Computed values

Task: estimate the r2SCAN result for intermetallic ZrNbW6 (space group #123).
Answer: ε″ (interband, 0.5 eV) 57, ε″ (interband, 0.75 eV) 39, ε″ (interband, 1 eV) 23, ε″ (interband, 1.25 eV) 26, ε″ (interband, 1.5 eV) 29 and ε″ (interband, 2 eV) 21

Task: estimate the r2SCAN result for intermetallic Ta5Ru6Sn (space group #10).
Answer: ε″ (interband, 3 eV) 28 and ε″ (interband, 5 eV) 15